RuIr3 [P-6m2] was studied in r2SCAN, where its cell parameter a equals 2.725 Å and its length of lattice vector c equals 8.742 Å.
Within r²SCAN-L, Cu on the Rh site (Cu_Rh) (next to 3 Cr and 9 Rh) in CrRh3 [P-6m2] (substitution level 1/27) is found to have a density of states N(E) averaged over approximately E_F ± 0.4 eV of 1.149 states/eV per atom.
La2AlSi [P21/m] was studied in r2SCAN, where its shortest interatomic distance equals 2.574 Å.
Ag substituting for Cu in Sc5Fe2Cu [Fmmm] (1 in 4) was studied in PET-OMat-S (machine-learned potential), where its substitutional energy equals -0.17 eV.
Zn on the Al site (Zn_Al) (12-fold site) in ZrRhAl5 [P4/mmm] (x_Zn = 10%) was studied in sX-LDA, where its density of states N(E) averaged over approximately E_F ± 0.4 eV equals 0.225 states/eV per atom.
Within r2SCAN, Sc5Zr3N8 [R-3m] is found to have a density of states N(E) averaged over approximately E_F ± 0.4 eV of 0.198 states/eV per atom.
A neutral Ag-on-Cu antisite (next to 6 Ag and 5 Cu) in Ag3Cu4 [P1] (35-atom cell, Cu-rich) was studied in WC (remark: doubtful: it includes the strain energy of another functional's geometry), where its defect formation enthalpy ΔH_f equals -0.19 eV.
Sn2Pt2SSe7 [P1] was studied in rVV10, where its computed E_LUMO − E_HOMO equals 0.000 eV.
Within r2SCAN, TiCoGe [Cmc21] is found to have a cell parameter a of 3.969 Å, a lattice parameter b of 6.875 Å, a length of lattice vector c of 6.079 Å, a density of 7.184 g/cm^3, an average nearest-neighbor distance of 2.412 Å and an average bond length from Ti to its 14 closest atoms of 2.807 Å.
Within MACE-MPA-0 (machine-learned potential), SrAg2GaS4(100) [I-42m] (10.1 Å thick layer) is found to have a surface energy γ of 0.29 J/m².
Within HSE06, Zr on the Sc site (Zr_Sc) in Sc2HfIn [P4/mmm] (substitution level 1/16) is found to have a substitutional energy of 0.20 eV.
Neutral interstitial N (N_i) in MoCuAl2 [Cmmm] (cell size N_atoms = 32) was studied in PBEsol, where its density of states N(E) averaged over approximately E_F ± 0.4 eV equals 0.379 states/eV per atom.
Hf on the Ca site (Hf_Ca) in Ca2AuZn4Si3 [P-4m2] (substitution level 1/8) was studied in HSE06, where its density of states N(E) averaged over approximately E_F ± 0.4 eV equals 0.212 states/eV per atom.
Within GAM, a neutral O vacancy (site 3 of 3) in AlZrTaO6 [P42nm] (36-atom cell, from the pure elements) (remark: doubtful: it includes the strain energy of another functional's geometry) is found to have a defect formation enthalpy ΔH_f of 6.07 eV.
Within WC, a neutral Sb monovacancy (V_Sb) in double perovskite CrMn2SbO6 (cell size N_atoms = 40) (remark: not the ground state) is found to have a cell spin magnetic moment of 47 μ_B and a largest local spin magnetic moment μ_spin of 4.520 μ_B.
Au2Ag2SnBi [I4mm] was studied in SevenNet-0 (machine-learned potential) (remark: without LO-TO splitting), where its highest phonon wavenumber at q = 0 (without LO–TO splitting) equals 110 cm⁻¹.